mercury selenide HgSe (space group Cmcm) by r²SCAN+D4 -> E_form -0.21 eV atom⁻¹ [measured: HgSe (F-43m): formation enthalpy -43.3 kJ/mol, or -0.224 eV/atom]